* Tl3Al3P3SbAs2 (P31m, #157): HSE06+D3(BJ) (remark: doubtful: it includes the strain energy of another functional's geometry) TlAlPAs–TlAlPSb mixing energy (P3m1 endmembers as reference) -2.825 meV/atom